Calculated properties

cadmium telluride (CdTe), uniaxial [111] strain of -0.5%
functional: HSE06 hybrid DFT
computed electronic band gap: 1.39 eV
expt.: unstrained CdTe (sphalerite, F-43m): band gap = 1.5 eV (at Γ)